First-principles data

r2SCAN meta-GGA predicts that rhombohedral TaHfC2 (R-3m) has a spin polarisation of the current, negative for the minority spin of 0.00 %, a lowest plasma frequency of any direction of 6.30 eV, a highest plasma frequency of any direction of 6.67 eV, a resistivity times mean free path of 10.2 10⁻¹⁶ Ω m², a resistivity times mean free path, along the best axis of 9.5 10⁻¹⁶ Ω m² and a resistivity times mean free path, along the worst axis of 10.6 10⁻¹⁶ Ω m².
r2SCAN meta-GGA gives cubic Ga3CoSc (Pm-3m) a spin polarisation of the current, negative for the minority spin of -29 %, a lowest plasma frequency of any direction of 2.54 eV, a highest plasma frequency of any direction of 2.54 eV, a resistivity times mean free path of 27.0 10⁻¹⁶ Ω m², a resistivity times mean free path, along the best axis of 27.0 10⁻¹⁶ Ω m² and a resistivity times mean free path, along the worst axis of 27.0 10⁻¹⁶ Ω m².
r2SCAN meta-GGA gives cubic Ba8O7 (Fm-3m) a spin polarisation of the current, negative for the minority spin of -1 %, a lowest plasma frequency of any direction of 2.46 eV, a highest plasma frequency of any direction of 2.46 eV, a resistivity times mean free path of 40.7 10⁻¹⁶ Ω m², a resistivity times mean free path, along the best axis of 40.7 10⁻¹⁶ Ω m² and a resistivity times mean free path, along the worst axis of 40.7 10⁻¹⁶ Ω m².
r2SCAN+rVV10 gives D022 Al3Nb a spin polarisation of the current, negative for the minority spin of 0.00 %, a root-mean-square Fermi velocity of 3.36 10⁵ m/s, a lowest plasma frequency of any direction of 1.55 eV, a resistivity times mean free path of 77.1 10⁻¹⁶ Ω m², a resistivity times mean free path, along the best axis of 63.6 10⁻¹⁶ Ω m² and a resistivity times mean free path, along the worst axis of 86.2 10⁻¹⁶ Ω m².
r2SCAN meta-GGA gives hexagonal Al3AuTa2 (P63/mmc) a spin polarisation of the current, negative for the minority spin of 0.00 %, a lowest plasma frequency of any direction of 2.18 eV, a highest plasma frequency of any direction of 3.46 eV, a resistivity times mean free path of 32.2 10⁻¹⁶ Ω m², a resistivity times mean free path, along the best axis of 19.7 10⁻¹⁶ Ω m² and a resistivity times mean free path, along the worst axis of 46.9 10⁻¹⁶ Ω m².
r2SCAN meta-GGA predicts that orthorhombic GaPtHo (Pnma) has a spin polarisation of the current, negative for the minority spin of 0.00 %, a lowest plasma frequency of any direction of 3.41 eV, a highest plasma frequency of any direction of 4.62 eV, a resistivity times mean free path of 15.4 10⁻¹⁶ Ω m², a resistivity times mean free path, along the best axis of 12.3 10⁻¹⁶ Ω m² and a resistivity times mean free path, along the worst axis of 23.4 10⁻¹⁶ Ω m².
r2SCAN meta-GGA gives monoclinic Al2Mo3Si4 (C2) a spin polarisation of the current, negative for the minority spin of 0.00 %, a lowest plasma frequency of any direction of 1.95 eV, a highest plasma frequency of any direction of 3.51 eV, a resistivity times mean free path of 22.3 10⁻¹⁶ Ω m², a resistivity times mean free path, along the best axis of 14.4 10⁻¹⁶ Ω m² and a resistivity times mean free path, along the worst axis of 32.2 10⁻¹⁶ Ω m².
r2SCAN+rVV10 predicts that GaTa4Te4Se4 (F-43m) has a spin polarisation of the current, negative for the minority spin of 15 %, a root-mean-square Fermi velocity of 0.81 10⁵ m/s, a lowest plasma frequency of any direction of 0.63 eV, a resistivity times mean free path of 116.9 10⁻¹⁶ Ω m², a resistivity times mean free path, along the best axis of 116.9 10⁻¹⁶ Ω m² and a resistivity times mean free path, along the worst axis of 116.9 10⁻¹⁶ Ω m².
r2SCAN meta-GGA gives tetragonal NiCaN (P42/mmc) a spin polarisation of the current, negative for the minority spin of 0.00 %.
r2SCAN meta-GGA gives orthorhombic SnNi2Y2 (Immm) a spin polarisation of the current, negative for the minority spin of 0.00 %, a lowest plasma frequency of any direction of 2.91 eV, a highest plasma frequency of any direction of 4.04 eV, a resistivity times mean free path of 15.9 10⁻¹⁶ Ω m², a resistivity times mean free path, along the best axis of 13.8 10⁻¹⁶ Ω m² and a resistivity times mean free path, along the worst axis of 22.2 10⁻¹⁶ Ω m².
r2SCAN meta-GGA gives tetragonal Bi2Ti3 (P4/nmm) a spin polarisation of the current, negative for the minority spin of 0.00 %, a lowest plasma frequency of any direction of 0.52 eV, a highest plasma frequency of any direction of 2.63 eV, a resistivity times mean free path of 36.6 10⁻¹⁶ Ω m², a resistivity times mean free path, along the best axis of 25.2 10⁻¹⁶ Ω m² and a resistivity times mean free path, along the worst axis of 388.4 10⁻¹⁶ Ω m².
r2SCAN+rVV10 predicts that hexagonal Zn2Y2Te (P-6m2) has a spin polarisation of the current, negative for the minority spin of 0.00 %, a root-mean-square Fermi velocity of 3.62 10⁵ m/s, a lowest plasma frequency of any direction of 2.09 eV, a resistivity times mean free path of 23.4 10⁻¹⁶ Ω m², a resistivity times mean free path, along the best axis of 19.5 10⁻¹⁶ Ω m² and a resistivity times mean free path, along the worst axis of 39.1 10⁻¹⁶ Ω m².
r2SCAN meta-GGA predicts that tetragonal BiNbTi2 (P4/mmm) has a spin polarisation of the current, negative for the minority spin of 0.00 %, a lowest plasma frequency of any direction of 3.44 eV, a highest plasma frequency of any direction of 4.60 eV, a resistivity times mean free path of 13.7 10⁻¹⁶ Ω m², a resistivity times mean free path, along the best axis of 9.8 10⁻¹⁶ Ω m² and a resistivity times mean free path, along the worst axis of 17.1 10⁻¹⁶ Ω m².
r2SCAN meta-GGA gives tetragonal Pd4Ti3 (I4/mmm) a spin polarisation of the current, negative for the minority spin of 0.00 %, a lowest plasma frequency of any direction of 2.47 eV, a highest plasma frequency of any direction of 3.77 eV, a resistivity times mean free path of 13.5 10⁻¹⁶ Ω m², a resistivity times mean free path, along the best axis of 10.8 10⁻¹⁶ Ω m² and a resistivity times mean free path, along the worst axis of 26.2 10⁻¹⁶ Ω m².
r2SCAN meta-GGA gives orthorhombic ZnTi2N (Cmcm) a spin polarisation of the current, negative for the minority spin of 0.00 %, a lowest plasma frequency of any direction of 2.42 eV, a highest plasma frequency of any direction of 3.71 eV, a resistivity times mean free path of 17.4 10⁻¹⁶ Ω m², a resistivity times mean free path, along the best axis of 10.9 10⁻¹⁶ Ω m² and a resistivity times mean free path, along the worst axis of 30.8 10⁻¹⁶ Ω m².
r2SCAN meta-GGA predicts that CaNiSn (P21/c) has a spin polarisation of the current, negative for the minority spin of 0.00 %, a lowest plasma frequency of any direction of 1.57 eV, a highest plasma frequency of any direction of 3.25 eV, a resistivity times mean free path of 35.0 10⁻¹⁶ Ω m², a resistivity times mean free path, along the best axis of 22.4 10⁻¹⁶ Ω m² and a resistivity times mean free path, along the worst axis of 77.9 10⁻¹⁶ Ω m².